SrGe(PO4)2 [C2/m]
functional: a calculation of effective masses (r2SCAN on HSE06's structure, without spin-orbit coupling)
absolute CBM offset between spin channels: 0.00 eV
CB to CB+1 separation ΔE at the CBM k-point: 1.89 eV
minimum VB1–VB2 splitting over states near the VBM: 0.17 eV
hole effective mass in the lightest direction: 1.37 m₀
largest principal effective mass of holes: 26.04 m₀
energy separation between the VBM and the opposite-spin valence band edge: 0.00 eV

K₂PdC₂ [#164]
functional: a calculation of effective masses (r2SCAN on HSE06's structure, without spin-orbit coupling)
absolute CBM offset between spin channels: 0.00 eV
CB to CB+1 separation ΔE at the CBM k-point: 1.52 eV
minimum VB1–VB2 splitting over states near the VBM: 0.00 eV
hole effective mass in the lightest direction: 0.28 m₀
energy separation between the VBM and the opposite-spin valence band edge: 0.00 eV
vertical energy spacing from the valence band edge to the next band below: 0.00 eV